crystal	symmetry	system	theory	remark	result
Hf2ZrTiN4	C2/m	-	r2SCAN	-	lattice parameter along the a axis 10.49 angstrom; lattice parameter b 3.170 angstrom; cell length c 5.491 angstrom; crystal density 10.20 g/cm^3; average nearest-neighbor distance 2.204 angstrom; β angle of the conventional unit cell 99.96 degrees
ZnSn4(001) slab	No. 68	film thickness 9.8 Å	HSE06	doubtful: it includes the strain energy of another functional's geometry	surface energy 0.40 J/m2
Mg2Cd3S5	R3m	Cu substituting for Mg (site 1 of 2), 1 in 8	HSE06	-	ΔE_sub 3.37 eV
Cu2CrS4	I-42m	sheet, 3 layers	rVV10	-	E_vac − E_VBM 5.55 eV
MgCd2ZnSe4	P3m1	(11-20) surface, 10.5 Å film	HSE06	-	electron affinity (EA) 3.78 eV
ZnIn2S4	P63mc	sheet, 2 layers	LDA	-	cleaving energy 0.56 J/m2
Sc3GeN	P4/mbm	(101) surface, 3.5 Å film	HSE12+SOC	-	theoretical minimum direct energy gap 0.563 eV
FeGe2	P42/mnm	-	PBEsol	-	elastic modulus C44 73.80 GPa; ν_VRH 0.291
Ti3WMo2B4	Amm2	neutral B vacancy (site 1 of 3), 30-atom cell	HSE06	-	DOS within ~0.4 eV of EF 0.314 states/eV per atom
Li2PbGeSe4	No. 121	-	revTPSS	doubtful: it includes the strain energy of another functional's geometry	heat of formation -0.79 eV atom⁻¹
Mg3Y3CuZn2(10-10) slab	No. 189	film thickness 12.8 Å	HISS	doubtful: it includes the strain energy of another functional's geometry	surface energy 1.33 J/m2
NaLiBe2As2	P-3m1	(11-20) surface, 9.5 Å film	r2SCAN	-	E_vac − E_VBM 4.61 eV
Mg6SSe5	No. 12	-	GLLB-SC	doubtful	electron band mass 0.34 m_0
Ca2Ni4InSb3	No. 21	La_Ca, site fraction 1/6	r2SCAN	-	ΔE_sub -0.92 eV
CoNi2B	P1	-	r2SCAN	doubtful: the cells may differ in a second way, such as a distortion that only some of them made, so their differences needn't come from the stated change	heat of formation -0.15 eV atom⁻¹
Ca2HgBr6	No. 12	two-dimensional structure, layer count 4	TASK	-	theoretical bandgap energy 2.99 eV
Cd4Sn2SeS7	Pm	-	HSE06	-	heat of formation -0.58 eV atom⁻¹
Ni6Ag2Co3CuSn4	No. 8	-	PET-OMat-S (machine-learned potential)	-	heat of formation 0.04 eV atom⁻¹
Y5Pt2Ag	No. 69	Co_Pt, site fraction 1/8	HSE06	-	ΔE_sub 3.30 eV
MoPt9In2	No. 123	Vac_Pt^{×} (site 3 of 4), supercell size: 24 atoms, reference: pure elements	PBEsol	-	defect formation energy 1.24 eV
Cu3Au-type NbIr3	-	-	LAK	-	DOS within ~0.4 eV of EF 0.361 states/eV per atom
Cd6HgSe3Te4	No. 44	Sb_Te (site 1 of 4), site fraction 1/8	vdW-DF2	doubtful: it includes the strain energy of another functional's geometry	ΔE_sub 1.39 eV
L12 Ni3Sn	No. 221	Co_Ni, site fraction 1/24	PET-OMat-S (machine-learned potential)	-	ΔE_sub 0.49 eV
TaNbW2Se8	No. 156	substitutional vanadium impurity at the W site (site 2 of 2), site fraction 1/8	HSE06	doubtful: the cells may differ in a second way, such as a distortion that only some of them made, so their differences needn't come from the stated change	DOS within ~0.4 eV of EF 0.352 states/eV per atom
Zr3Ag5(110) slab	No. 123	film thickness 11.8 Å	PBEsol	-	DOS within ~0.2 eV of EF 0.681 states/eV per atom
WTi3O8	Immm	(010) surface, 9.8 Å film	HSE12s	doubtful: this k-mesh is coarse for a metal	electron work function 5.46 eV
BaAuGe	No. 198	Cd_Au, site fraction 1/8	BLYP	-	DOS within ~0.4 eV of EF 0.466 states/eV per atom
Ta3Nb4Mn(110) slab	No. 123	film thickness 9.1 Å	SevenNet-0 (machine-learned potential)	-	surface energy 2.34 J/m2
In2S5	No. 12	-	r²SCAN+D4	doubtful: it includes the strain energy of another functional's geometry	heat of formation -0.39 eV atom⁻¹
In5GaPAs5	Cm	-	r2SCAN	doubtful: the gap is so narrow that the bands may be inverted	electron band mass 0.02 m_0
V14MoIr	No. 123	-	r2SCAN	-	DOS within ~0.4 eV of EF 1.285 states/eV per atom
HfTaVC2	No. 160	-	PBEsol	without LO-TO splitting	maximum zone-center phonon frequency (no LO-TO splitting) 670 1/cm